Formula & Symmetry & System & Method & Remark & Result \\
\hline
Cs$_2$SiS$_3$ & #12 & -2.25% uniaxial strain along [010], other dimensions held & DFT (PBEsol) & - & lowest optical phonon at the zone centre (negative if imaginary) 28.85 cm⁻¹; mean electronic relative permittivity 3.692; long-wavelength refractive index (mean over directions) 1.921 \\
ZnPtHf$_4$ & #123 & - & DFT (PBEsol) & without LO-TO splitting & highest zone-center phonon frequency 174 cm-1 \\
SrO2 & C2/c & - & HSE06 hybrid DFT & - & calculated band gap 5.01 eV \\
InPdBaSi$_2$ & #107 & - & SevenNet-l3i5 (machine-learned potential) & - & elastic constant C44 21.59 GPa; Poisson's ratio (Hill average) 0.348; longitudinal speed of sound in a polycrystal 3.815 km/s; transverse speed of sound in a polycrystal 1.842 km/s; elastic Debye temperature 218.3 K \\
SrZnSn & P63/mmc & - & HSE06 hybrid DFT & - & volume 28.5 Å³/atom \\
CoIrRuNb & #47 & - & DFT (PBEsol) & - & formation energy -0.33 eV/atom \\
WRu2In & P4/mmm & - & HSE06 hybrid DFT & - & calculated band gap 0.00 eV \\
NiTiSb & #186 & - & r2SCAN meta-GGA & - & formation energy -0.51 eV/atom \\
Sn$_3$TeS$_3$Se$_2$ & #156 & - & rVV10 & - & bulk modulus 34 GPa \\
Pd$_2$ScMg$_2$ & #12 & +1.6% uniaxial strain along [001] & HISS+SOC & doubtful: it relaxed to a cell whose proportions differ from the given one's by over 8% & calculated band gap 0.00 eV \\
Al$_3$InPSb$_3$ & #160 & - & OFR2 & - & hole mass (harmonic mean over directions) 0.206 m_e \\
PtRhRuNb & #47 & - & DFT (PBEsol) & - & density of states within about 0.2 eV of the Fermi level 0.540 states/eV per atom; mean Fermi velocity 5.185 10⁵ m/s; shear modulus (Hill average) 174.3 GPa; Young's modulus (Hill average) 436.5 GPa; Drude plasma energy (mean over directions) 5.481 eV; resistivity times mean free path, ρλ (mean over directions) 10.09 10⁻¹⁶ Ω m² \\
Sr3NF3 & P21/m & - & r2SCAN meta-GGA & - & mean electron effective mass 0.49 m_e \\
Sr3TiAl2O9 & P-3m1 & -1% biaxial strain in the (0001) plane & HSE06 hybrid DFT & - & density of states within about 0.4 eV of the Fermi level 0.393 states/eV per atom; energy relative to the unstrained cell 2.439 meV/atom; mean in-plane stress, positive in tension -3.637 GPa \\
AlPS2Se2 & C2 & - & PET-OMAD-S+D3(BJ) (machine-learned potential) & doubtful: it relaxed to a cell whose proportions differ from the given one's by over 8% & volume 21.9 Å³/atom \\
Lu$_2$N & #166 & - & rVV10 & - & volume 18.9 Å³/atom \\
Au$_2$Mo$_3$ & #139 & - & r2SCAN+SOC & - & calculated band gap 0.00 eV \\
Mo$_3$Ta$_4$ & #191 & - & HSE12 & - & calculated band gap 0.00 eV \\
PB$_3$O$_6$ & #5 & - & PET-OMAD-S (machine-learned potential) & - & volume 10.4 Å³/atom \\
PtSnS$_2$Te$_2$ & #156 & -1% biaxial strain in the (0001) plane & rVV10 & doubtful: it relaxed to a cell whose proportions differ from the given one's by over 8% & calculated band gap 0.00 eV \\
Nb2RuMo & C2/m & - & r2SCAN meta-GGA & - & density of states within about 0.2 eV of the Fermi level 0.698 states/eV per atom; mean Fermi velocity 5.540 10⁵ m/s; Drude plasma energy (mean over directions) 6.721 eV; resistivity times mean free path, ρλ (mean over directions) 7.378 10⁻¹⁶ Ω m² \\
InCoNiSc & #216 & on the lattice of ScIrCoIn & WC & - & calculated band gap 0.00 eV \\
PbSiC3 & R-3m & - & rVV10 & without LO-TO splitting & highest zone-center phonon frequency 1525 cm-1 \\
ZnZrSc$_2$ & #123 & - & WC & - & mean Fermi velocity 2.396 10⁵ m/s \\
SnTiSe$_4$ & #12 & +2.4% biaxial strain in the (100) plane & r2SCAN+D3(BJ) & - & lowest optical phonon at the zone centre (negative if imaginary) -63.97 cm⁻¹ \\
SnInPd & #186 & - & DFT (PBEsol) & without LO-TO splitting & highest zone-center phonon frequency 165 cm-1 \\
GaAl$_3$Fe$_4$Ge$_4$ & #107 & - & DFT (PBEsol) & without LO-TO splitting & highest zone-center phonon frequency 363 cm-1 \\
PbS$_2$ & #140 & on the lattice of PbSe2 & r2SCAN meta-GGA & without LO-TO splitting & highest zone-center phonon frequency 464 cm-1 \\
Pb$_2$GeSn & #25 & at 4.5 GPa & mBEEF & - & density of states within about 0.2 eV of the Fermi level 0.193 states/eV per atom \\
HgCu$_2$GeTe$_3$Se & #8 & - & PET-MAD-S 1.6 (machine-learned potential) & - & volume 27.3 Å³/atom \\
GaAl4N2As3 & R3m & +1.5% biaxial strain in the (0001) plane & r2SCAN+SOC & - & density of states within about 0.2 eV of the Fermi level 0.030 states/eV per atom; energy relative to the unstrained cell 4.715 meV/atom; mean in-plane stress, positive in tension 2.826 GPa \\
Ga$_3$ZnTi$_3$Ge$_2$ & #189 & - & PBEsol+DMFT & - & largest lasting moment of a d shell in the paramagnet 0.209 μB; largest instantaneous moment of a d shell 1.681 μB; mass enhancement of the quasiparticles 1.231 \\